Simulation summary

B2 ruthenium aluminide [Pm$\bar{3}$m, No. 221] was studied in r2SCAN, from the Fermi surface, where its average plasma frequency equals 8.03 eV. Within r2SCAN, from the Fermi surface, Sn$_2$BiO$_6$ [P4$_2$/mnm, No. 136] is found to have an average plasma frequency of 2.17 eV. Cu$_3$SeS$_2$ [Cmc2$_1$, No. 36] was studied in r2SCAN, from the Fermi surface, where its average plasma frequency equals 4.53 eV. NbO2 [P21/c] was studied in r2SCAN+rVV10, from the Fermi surface, where its average plasma frequency equals 2.53 eV. Sr$_6$Ge$_5$N$_2$ [Pmmn, No. 59] was studied in r2SCAN+rVV10, from the Fermi surface, where its average plasma frequency equals 1.89 eV. NbTaC$_2$ [R$\bar{3}$m, No. 166] was studied in r2SCAN, from the Fermi surface, where its average plasma frequency equals 7.11 eV. Within r2SCAN, from the Fermi surface, AlAu$_3$ [Pm$\bar{3}$m, No. 221] is found to have an average plasma frequency of 8.62 eV. NbTa$_3$C$_4$ [Pm$\bar{3}$m, No. 221] was studied in r2SCAN, from the Fermi surface, where its average plasma frequency equals 7.94 eV. LaTe$_2$S [Cmcm, No. 63] was studied in PBEsol, from the Fermi surface, where its average plasma frequency equals 6.47 eV. Ru$_6$ThY$_2$ [R$\bar{3}$m, No. 166] was studied in r2SCAN, from the Fermi surface, where its average plasma frequency equals 2.57 eV. diantimony tetroxide (SbO$_2$) [R32, No. 155] was studied in r2SCAN+rVV10, from the Fermi surface, where its average plasma frequency equals 1.98 eV. Al$_{12}$Be$_{12}$Li$_5$ [I$\bar{4}$3m, No. 217] was studied in r2SCAN, from the Fermi surface, where its average plasma frequency equals 3.75 eV. Ga$_{14}$Au$_8$K [I4mm, No. 107] was studied in r2SCAN+rVV10, from the Fermi surface, where its average plasma frequency equals 5.13 eV. CuTa$_5$Ge$_2$ [I4/mcm, No. 140] was studied in r2SCAN, from the Fermi surface, where its average plasma frequency equals 3.25 eV. Within r2SCAN, from the Fermi surface, NiAs-type SnIr is found to have an average plasma frequency of 6.43 eV. Y$_2$AsSe [P4/mmm, No. 123] was studied in r2SCAN+rVV10, from the Fermi surface, where its average plasma frequency equals 4.85 eV. HfK$_2$Te$_2$Cl [P$\bar{3}$m1, No. 164] was studied in r2SCAN+rVV10, from the Fermi surface, where its average plasma frequency equals 2.69 eV. Within r2SCAN, from the Fermi surface, Ga$_6$ON$_5$ [P3m1, No. 156] is found to have an average plasma frequency of 2.12 eV. Ti$_2$Zr [C2/m, No. 12] was studied in r2SCAN, from the Fermi surface, where its average plasma frequency equals 3.48 eV. Within r2SCAN, from the Fermi surface, Ga$_5$InN$_4$ [P3m1, No. 156] is found to have an average plasma frequency of 4.25 eV. Nd$_2$SbTe$_5$ [Amm2, No. 38] was studied in r2SCAN, from the Fermi surface, where its average plasma frequency equals 4.37 eV. Within r2SCAN+rVV10, from the Fermi surface, MgCdIn2 [P4/mmm] is found to have an average plasma frequency of 9.49 eV. Within r2SCAN, from the Fermi surface, ZnCu$_2$Ge [Fm$\bar{3}$m, No. 225] is found to have an average plasma frequency of 7.12 eV. TaLuC$_2$ [R$\bar{3}$m, No. 166] was studied in r2SCAN, from the Fermi surface, where its average plasma frequency equals 3.57 eV.